First-principles data

| compound | functional | remark | result |
|---|---|---|---|
| melt-quenched amorphous Ti0.67Ge0.33O2 | r2SCAN+rVV10 | a learned potential made the glass | material density 3.84 g/cc |
| a-B35Co50Fe15 | r²SCAN | a learned potential made the glass | material density 7.693 g/cc; average CN 11.835; mean bond distance 2.337 Å; per-atom formation energy -0.037 eV atom⁻¹ |
| melt-quenched amorphous Y0.45Si0.33Al0.22O1.665 | a learned potential | - | mass density ρm 3.860 g/cc; atomic number density 75.708 atoms/nm³; average cation coordination 5.278 |
| a-Co34W66 | r²SCAN | a learned potential made the glass | material density 16.421 g/cc; average CN 12.63; mean bond distance 2.741 Å; per-atom formation energy 0.336 eV atom⁻¹ |
| amorphous Fe73Nb14Ta13 | r²SCAN | a learned potential made the glass | material density 9.501 g/cc; average CN 12.735; mean bond distance 2.690 Å; per-atom formation energy 0.137 eV atom⁻¹ |
| melt-quenched amorphous Nb0.59Ta0.24Ge0.17O2.415 | r2SCAN+rVV10 | a learned potential made the glass | material density 4.997 g/cc; elastic modulus 76.274 GPa; average cation CN 5.402; mean bond distance 1.931 Å; per-atom formation energy -2.710 eV atom⁻¹ |
| melt-quenched amorphous Zn0.73Si0.27O1.27 | r2SCAN+rVV10 | a learned potential made the glass | material density 4.43 g/cc |
| melt-quenched amorphous Sb57Se15Te28 | r2SCAN+rVV10 | a learned potential made the glass | material density 5.855 g/cc; elastic modulus 24.995 GPa; average CN 2.720; mean bond distance 2.844 Å; per-atom formation energy -0.002 eV atom⁻¹ |